DFT results

PBE0-D3(BJ) gives gaseous HfCl3(NHEt) a dipole moment of 3.13 D, a HOMO energy of -7.69 eV, a computed HOMO-LUMO gap of 6.18 eV, a zero-point energy of 224.5 kJ/mol, a standard entropy at 298 K of 456 J/(mol K) and a harmonic wavenumber of the strongest infrared band of 387 cm-1.

LAK predicts that F-for-O substitution in the amorphous ZrO2 layer of an Pt(111)-electrode stack (mixed Pt/Zr site (1 Pt, 3 Zr), 2.4 Å from the electrode's outermost plane at interface 1, 9.9×10¹³ cm⁻²) (remark: one site in one model; run without spin) has a number of Bader electrons that the electrode gains from the defect of 0.38 and a Bader charge of the F atom of -0.81 e.

rev-vdW-DF2//r²SCAN+rVV10 gives CF3COOH adsorbed on amorphous HfO2 with 6.7 OH per nm² (coverage 0.84 per nm², intact) (remark: not checked against measurements; one small patch, and a learned potential made the glass; at best metastable, as a reacted form is lower in r2SCAN+rVV10; a bond of the surface opens) an adsorption energy (negative if bound) of -0.98 eV.

r²SCAN+rVV10//rev-vdW-DF2 predicts that the loss of one H atom from adsorbed CNH2 to the Ir(111) surface, leaving CNH* and H* (remark: the same calculation in rev-vdW-DF2 missed its lab check) has an activation barrier from the adsorbed reactant of 1.39 eV.

RPBE//rev-vdW-DF2 predicts that NH3 adsorbed on the (0001) face of ruthenium with an existing adlayer of 1.9 acac/nm² (1.59 nm² cell, acac: acetylacetonate) (remark: the same calculation in rev-vdW-DF2 missed its lab check on clean surfaces) has an adsorption energy (negative if bound) of -0.75 eV.

r²SCAN+rVV10 predicts that (Ca, Si) co-doped layered hexagonal GaN with 8.33% Ca and 8.33% Si on the cation sites, layers held flat (no applied stress, one SQS realization with cell contents Ga40Ca4Si4N48) has an effective coordination number of N of 3.7 and a mean bond length of N of 1.960 Å.

ωB97M-V//ωB97X-D3(BJ) predicts that gaseous GaPhCl2 (name: dichloro(phenyl)gallium) has a change in the cation's energy on relaxing from the neutral's geometry of -0.22 eV and a change in the anion's energy on relaxing from the neutral's geometry of -1.02 eV.

r²SCAN+rVV10 predicts that atomic Cl adsorbed on bare NiSi(010), in the setting Pnma, whose b is the shortest axis (θ = 0.89 nm⁻²) (remark: the thin slab distorts; the surface is metastable, as it has a lower form) has a shortest bond from adsorbate Cl to surface Si of 2.09 Å.

HSE06 on r²SCAN geometries predicts that an O atom (bonded to 3 In; 2.97 Å from the defect) at an O vacancy (charge +2; the missing O was bonded to 3 In and 1 Zn; nearest metals In at 2.3 Å, In at 2.3 Å, Zn at 2.6 Å, In at 2.6 Å and In at 3.7 Å) in amorphous 5:1:3 indium-gallium-zinc oxide (remark: such values missed their lab check; a learned potential made the glass) has a quadrupole coupling C_Q of ¹⁷O of 5.45 MHz.

transition-state theory on r²SCAN+rVV10 gives tetrakis(dimethylamido)hafnium adsorbed on a full inhibitor layer of aniline (bound by aniline + OH* → C6H6N* + H2O; 2.7 per nm²), less one molecule per cell, on Mo native oxide, modeled as a-MoO3 with 4.1 OH/nm² (1.46 nm² periodic slab model) (remark: not checked against measurements; one patch of a glass that a learned potential made; with estimated vibrations) a Arrhenius activation energy of molecular desorption (250 °C) of 1.73 eV, a log10 of the prefactor of molecular desorption in s⁻¹ (250 °C) of 20.4, a log10 of the rate constant of molecular desorption in s⁻¹ (150 °C) of -0.3, a log10 of the rate constant of molecular desorption in s⁻¹ (250 °C) of 3.7 and a log10 of the rate constant of molecular desorption in s⁻¹ (350 °C) of 6.4.

ωB97M-V without VV10//ωB97X-D3(BJ) predicts that gaseous HfCl(OH)2 (name: chlorodihydroxohafnium) (remark: not checked against measurements) has a mean static electronic polarizability of 10.4 Å³.

r²SCAN+rVV10 predicts that a top Sn atom (originally bonded to 5 O) carrying 1 hfac (the surface has 1 H on its O atoms) on uncovered (110) surface of SnO2 in the rutile structure (in-plane supercell area: 1.29 nm2) (remark: sensitive to the slab's thickness) has a Bader charge of the Sn atom of 2.63 e, a total Bader charge of the ligands of -0.76 e, an outward displacement of the Sn atom of 0.12 Å, a length of the Sn atom's shortest bond to the surface of 2.04 Å and a number of the Sn atom's remaining bonds to the surface of 5.

PBEsol + Boltzmann transport with a constant mean free path gives La2CCl (R-3m, #166) (structure optimized with r2SCAN) (remark: the same calculation in r2SCAN missed its lab check; so anisotropic that a polycrystal's value can lie far from the mean) an apparent carrier density from the size of the mean Hall coefficient at 295 K of 1.78 ×10²² cm⁻³ and a Hall mobility at 295 K per nm of mean free path of 1.63 cm²/(V s).

HSE06 on r²SCAN geometries predicts that a single N vacancy at the (11-20) PSF in aluminum nitride (P6_3mc, #186) (R = 1/2[1-101], q = +1) (remark: not checked against measurements) has a segregation energy (on the site nearest the fault plane, negative if bound) of -0.464 eV.

LAK + Boltzmann transport with a constant mean free path predicts that PdTl2 (I4/mcm, #140) (structure optimized with r2SCAN) (remark: not checked against measurements) has a transverse orbital magnetoresistance Δρ/ρ (averaged over three axes, with field times mean free path at 100 T nm) of 3.0 %, a transverse orbital magnetoresistance Δρ/ρ (averaged over three axes, with field times mean free path at 1000 T nm) of 87 %, a longitudinal orbital magnetoresistance Δρ/ρ (averaged over three axes, with field times mean free path at 100 T nm) of 1.4 % and a longitudinal orbital magnetoresistance Δρ/ρ (averaged over three axes, with field times mean free path at 1000 T nm) of 28 %.

transition-state theory with Eckart tunneling on PBE0-D3(BJ)//ωB97X-D3(BJ) predicts that the oxidative addition reaction Ir(Me-amd)(CO)(g) + NH3(g) → IrH(Me-amd)(NH2)(CO)(g) (Me-amd: N,N'-dimethylacetamidinate) (remark: the same calculation in ωB97M-V missed its lab check on rates; overstated, as the saddle lies below the reactants; may be far slower at low pressure) has a log10 of the rate constant in cm³ molecule⁻¹ s⁻¹ (100 °C, high-pressure limit) of -9.3, a log10 of the rate constant in cm³ molecule⁻¹ s⁻¹ (200 °C, high-pressure limit) of -9.2, a log10 of the rate constant in cm³ molecule⁻¹ s⁻¹ (300 °C, high-pressure limit) of -9.4 and a log10 of the rate constant in cm³ molecule⁻¹ s⁻¹ (400 °C, high-pressure limit) of -9.7.

RPBE//rev-vdW-DF2 predicts that detachment of CO from surface-bound Co(CO), with both CO and Co staying adsorbed, on Co(0001) (remark: this method puts whole depositions too far uphill) has a reaction energy (each species adsorbed separately) of -0.18 eV.

ωB97M-V//PBE0-D3(BJ) predicts that the gas-phase reaction AlH2(NEtMe) → AlH2 + NEtMe (remark: not checked against measurements) has a bond dissociation enthalpy at 298 K of 401.5 kJ/mol, a Gibbs energy of reaction at 298 K and 1 bar of 350 kJ/mol, a Gibbs energy of reaction at 500 K and 1 bar of 315 kJ/mol and a Gibbs energy of reaction at 700 K and 1 bar of 282 kJ/mol.

one-shot HSE06 on r²SCAN+rVV10 orbitals and geometries predicts that a free-standing ZrO2 slab (parent phase: polar orthorhombic Pca21, orientation: (100), cation layers: 6) (polar axis c, 1×2 cell, bare, doped with 1 Ti for Zr per 51 Å² cell, dopants in the second cation layer) (remark: the same calculation in r2SCAN+rVV10 missed its lab check; the doped film is only metastable; includes the doped film's leaving its phase with the dopants in the middle) has a segregation energy from the film's middle (negative if favorable) of 0.658 eV per Ti.

PBEsol (partly with r²SCAN force constants) + T-matrix and Boltzmann transport predicts that a substitutional Rh impurity at the C site (Rh_C) in 4H-silicon carbide (4H phase, carbon k position, q = +1, orientation-averaged, no scattering by free electrons or holes) (remark: the same calculation in r2SCAN missed its lab check on dopants that give free carriers; the defect's scattering is probably a little low; from a small supercell, whose images affect the defect strongly) has a threshold defect concentration (lowering the lattice thermal conductivity at 300 K by 10%) of 1e+18 cm⁻³ and a threshold defect concentration (lowering the lattice thermal conductivity at 300 K by 50%) of 2.7e+19 cm⁻³.

r²SCAN+rVV10 gives a short-circuited TaN(111)/Hf0.5Zr0.5O2(001)/TaN(111) capacitor with a polar Pca2_1 film and N-terminated electrodes (8 cation planes thick, ordered alloy, rock-salt TaN strained to fit the film, abrupt single-domain model, polarization counted from cubic fluorite, polarity named as it started, at the interface that the polarization points away from) (remark: not checked against measurements; the film didn't stay uniform, so its phase and any polarization are only the starting ones; an electrode reconstructed; the film reconstructed here) an areal density of contacts from the film's O to the electrode's Ta of 7.6 per nm², a shortest length of contacts from the film's O to the electrode's Ta of 1.92 Å, a mean length of contacts from the film's O to the electrode's Ta of 1.97 Å, an areal density of contacts from the film's Hf to the electrode's Ta of 5.0 per nm², a shortest length of contacts from the film's Hf to the electrode's Ta of 3.12 Å and a mean length of contacts from the film's Hf to the electrode's Ta of 3.66 Å.

r2SCAN predicts that a Ge vacancy near the interface of SiO2 on relaxed Si0.75Ge0.25(001) (7.9 Å into the Si0.75Ge0.25 from interface 1, at a site bonded to 1 Ge + 3 Si, Fermi level at the VBM of Si0.75Ge0.25, against Ge) (remark: one site in one model; not checked against measurements) has a formation energy (charge +2) of 4.30 eV, a formation energy (charge +1) of 3.82 eV, a formation energy (charge 0) of 3.77 eV, a formation energy (charge -1) of 3.99 eV and a formation energy (charge -3) of 5.68 eV.

HISS predicts that H_i near the SiO2/4H-SiC interface, polar (0001) and (000-1) faces (7.0 Å into the 4H-SiC from interface 2, the C face, (000-1), of 4H-SiC against SiO2, bonded to 1 C + 1 Si at charge +1, bonded to 4 Si at charge -1) (remark: one site in one model; a metastable level in HSE06; the same calculation in HSE06 missed its lab check) has a transition level above valence band of 4H-SiC (+1/0) of 2.91 eV and a transition level above valence band of 4H-SiC (0/-1) of 1.37 eV.

LAK predicts that V3CAs (Cmcm, #63) (r2SCAN-relaxed structure, a < c < b) has a mean Fermi velocity of 3.20 ×10⁵ m/s.